DFT results

1. AlInP2 (100) (P-4m2) [zincblende (110)] on a V2Se9 (110) (C2/c) substrate: r2SCAN+rVV10 work of separation per unit area 0.626 J/m², d_min (film–substrate) 2.26 Å, interface dipole 0.358 eV
2. SrPd5 (11-21) (P6/mmm) on a TiSi (210) (Pnma) substrate: r2SCAN+rVV10 work of separation per unit area 3.14 J/m², d_min (film–substrate) 2.31 Å, contact potential difference Φ(SrPd5) − Φ(TiSi) 0.00162 eV
3. PtO2 (010) (Pnnm) on a BN (110) (F-43m) substrate: r2SCAN+rVV10 work of separation per unit area 1.96 J/m², d_min (film–substrate) 1.43 Å, interface dipole 0.951 eV
4. PdSi (111) (Pnma) on a BAsO4 (100) (I-4) substrate: r2SCAN+rVV10 (remark: this method failed a lab check: work of separation) work of separation per unit area 1.33 J/m²
5. ZrSi2 (001) (Cmcm) on an InS (010) (Pnnm) substrate, lattice match 3: r2SCAN+rVV10 (remark: this method failed a lab check: work of separation) work of separation per unit area 1.29 J/m²
6. C2/m Gd3BiO3(100) on R-3m Ba3Nb2O8(01-12): r2SCAN+rVV10 work of separation per unit area 1.24 J/m², d_min (film–substrate) 2.27 Å, interface dipole 1.18 eV
7. CrI3 (0001) (R-3) on a MoSe2 (0001) (P6_3/mmc) substrate: r2SCAN+rVV10 work of separation per unit area 0.276 J/m², d_min (film–substrate) 3.77 Å, interface dipole -0.0586 eV
8. NiSb2 (101) (Pnnm) on a HfRu (100) (Pm-3m) substrate: r2SCAN+rVV10 work of separation per unit area 3.09 J/m², d_min (film–substrate) 2.58 Å, contact potential difference Φ(NiSb2) − Φ(HfRu) 0.647 eV